Compound, Case, Method, Remark, Result
amorphous InGaZnO4, "O atom (bonded to 2 In and 1 Ga; 2.60 Å from the defect) at an O vacancy (charge 0; the missing O was bonded to 3 In and 1 Zn; nearest metals In at 1.7 Å, Zn at 1.7 Å, In at 2.3 Å, In at 2.6 Å and Ga at 3.6 Å)", DFT (r2SCAN), not checked against measurements; a learned potential made the glass; with the core hole its sign may differ, "O 1s binding energy shift in the initial-state approximation, relative to the O mean in the pristine film -0.34 eV; initial-state ΔBE(O 1s) vs. the same atom without the defect 0.03 eV"
amorphous indium gallium zinc oxide with an atomic ratio of In:Ga:Zn = 2:1:1, "O atom (bonded to 3 In and 1 Ga; 2.92 Å from the defect) at an O vacancy holding one H (charge -1; as H on metal; the missing O was bonded to 1 In, 1 Ga and 1 Zn; nearest metals Zn at 1.9 Å, In at 2.2 Å, Ga at 2.4 Å, Ga at 3.0 Å and Ga at 3.4 Å)", DFT (r2SCAN), "not checked against measurements; a learned potential made the glass; metals trap two of the electrons, and in HSE06 such forms are almost never as stable as charge +1; includes a lasting rearrangement of the glass; without the cell's charged background, about 0.2 eV higher per unit of positive charge; with the core hole its sign may differ", "O 1s binding energy shift in the initial-state approximation, relative to the O mean in the pristine film 0.53 eV; initial-state ΔBE(O 1s) vs. the same atom without the defect 0.30 eV"
amorphous InGaO_x (In/Ga = 1/5), "O atom (bonded to 1 In and 2 Ga; 3.48 Å from the defect) at an O vacancy holding one H (charge -1; as H on metal; the missing O was bonded to 3 Ga; nearest metals Ga at 1.9 Å, Ga at 2.0 Å, Ga at 2.6 Å, Ga at 3.2 Å and Ga at 3.4 Å)", DFT (r2SCAN), "not checked against measurements; a learned potential made the glass; metals trap two of the electrons, and in HSE06 such forms are almost never as stable as charge +1; without the cell's charged background, about 0.2 eV higher per unit of positive charge; with the core hole its sign may differ", "O 1s binding energy shift in the initial-state approximation, relative to the O mean in the pristine film 0.03 eV; initial-state ΔBE(O 1s) vs. the same atom without the defect -0.55 eV"
amorphous indium gallium zinc oxide with an atomic ratio of In:Ga:Zn = 1:1:4, "O atom (neighbours Ga at 1.91 Å (which has 4 O), Ga at 1.91 Å (4 O), Zn at 2.08 Å (4 O), In at 2.31 Å (5 O)), defect-free, melt-quenched sample 2", DFT (r2SCAN), not checked against measurements; a learned potential made the glass, "O 1s binding energy shift in the initial-state approximation, relative to the O mean in the pristine film 0.76 eV"
amorphous indium gallium zinc oxide with an atomic ratio of In:Ga:Zn = 1:1:2, "O atom (bonded to 2 In and 1 Zn; 3.86 Å from the defect) at an O vacancy holding one H (charge +1; as H on metal; the missing O was bonded to 1 In, 1 Ga and 2 Zn; nearest metals Zn at 1.6 Å, In at 2.0 Å, Ga at 2.5 Å, Zn at 3.1 Å and Zn at 3.3 Å)", DFT (r2SCAN), "not checked against measurements; a learned potential made the glass; includes a lasting rearrangement of the glass; without the cell's charged background, about 0.2 eV higher per unit of positive charge; with the core hole its sign may differ", "O 1s binding energy shift in the initial-state approximation, relative to the O mean in the pristine film -0.17 eV; initial-state ΔBE(O 1s) vs. the same atom without the defect -0.23 eV"
amorphous In-Ga-Zn oxide (In:Ga:Zn = 1:2:1), "O atom (bonded to 3 Ga; 3.26 Å from the defect) at an O vacancy (charge 0; the missing O was bonded to 2 Ga and 1 Zn; nearest metals Zn at 1.6 Å, Ga at 1.6 Å, Ga at 1.6 Å, Ga at 3.1 Å and Ga at 3.3 Å)", DFT (r2SCAN), not checked against measurements; a learned potential made the glass; with the core hole its sign may differ, "O 1s binding energy shift in the initial-state approximation, relative to the O mean in the pristine film -0.24 eV; initial-state ΔBE(O 1s) vs. the same atom without the defect 0.00 eV"
amorphous InGaO_x (In/Ga = 3/1), "O atom (bonded to 1 In and 2 Ga; 3.22 Å from the defect) at an O vacancy holding one H (charge -1; as H on metal; the missing O was bonded to 3 In and 1 Ga; nearest metals Ga at 1.6 Å, In at 2.3 Å, In at 2.6 Å, In at 3.0 Å and In at 3.6 Å)", DFT (r2SCAN), "not checked against measurements; a learned potential made the glass; it may ionize in a larger cell; metals trap two of the electrons, and in HSE06 such forms are almost never as stable as charge +1; without the cell's charged background, about 0.2 eV higher per unit of positive charge; with the core hole its sign may differ", "O 1s binding energy shift in the initial-state approximation, relative to the O mean in the pristine film 0.13 eV; initial-state ΔBE(O 1s) vs. the same atom without the defect 0.09 eV"
amorphous In-Zn oxide (In:Zn = 1:1), "O atom (bonded to 3 In and 1 Zn; to 4 In and 1 Zn without the defect; 3.78 Å from the defect) at interstitial H (charge -1; as H on metal; nearest metals Zn at 1.7 Å, In at 1.8 Å, Zn at 2.7 Å, Zn at 2.8 Å and Zn at 2.8 Å)", DFT (r2SCAN), "not checked against measurements; a learned potential made the glass; usually not the lowest form at this charge; without the cell's charged background, about 0.2 eV higher per unit of positive charge; with the core hole its sign may differ", "O 1s binding energy shift in the initial-state approximation, relative to the O mean in the pristine film 0.24 eV; initial-state ΔBE(O 1s) vs. the same atom without the defect -0.08 eV"